Simulation summary

formula; case; theory; remark; change in electron barrier height at the top interface relative to the stoichiometric interface [eV]
a shorted capacitor of polar (Pca21) ZrO2 (001) between Ti-ended TiN(111) electrodes; 8 cation planes thick, rock-salt TiN strained to fit the film, abrupt single-domain model, polarization counted from cubic fluorite, with 1/2 O added for each outermost cation at its top interface, polarized toward the top interface; r2SCAN+rVV10; "not checked against measurements; a band edge is near the Fermi level in r2SCAN+rVV10, so carriers may spill into the film in the reference capacitor; electrons in the film probably pin an interface's barrier in the reference capacitor"; 0.11
a shorted capacitor of polar (Pca21) Hf0.5Zr0.5O2 (001) between Mo(110) electrodes; 8 cation planes thick, ordered alloy, bcc Mo strained to fit the film, abrupt single-domain model, polarization counted from cubic fluorite, with Sc in place of all the outermost cations and 1/2 O removed for each outermost cation at its top interface, polarized toward the top interface; RPBE on r2SCAN+rVV10 geometries; "not checked against measurements; the film became distorted at an interface"; -0.63
short-circuited Ru(0001)/Pca2_1-Hf0.5Zr0.5O2(111)/Ru(0001) heterostructure; 6 cation planes thick, ordered alloy, hcp Ru strained to fit the film, single domain, polarization counted from cubic fluorite, with Ga in place of all the outermost cations and 1/2 O removed for each outermost cation at its top interface, polarized away from the top interface; PBEsol on r2SCAN+rVV10 geometries; not checked against measurements; 0.36
a shorted capacitor of polar (Pca21) Hf0.5Zr0.5O2 (001) between W(110) electrodes; 8 cation planes thick, ordered alloy, bcc W strained to fit the film, abrupt single-domain model, polarization counted from cubic fluorite, with 1/2 N added for each outermost cation at its top interface, polarized toward the top interface; PBEsol on r2SCAN+rVV10 geometries; not checked against measurements; -0.05
parallel-plate capacitor of wurtzite-type AlN(0001) with both Pt(111) plates grounded; 8 cation planes thick, fcc Pt strained to fit the film, single domain, with 1/3 F added for each outermost cation at its top interface, polarized away from the top interface; r2SCAN+rVV10; "not checked against measurements; an interface reacted; an electrode reconstructed in the reference capacitor"; -0.43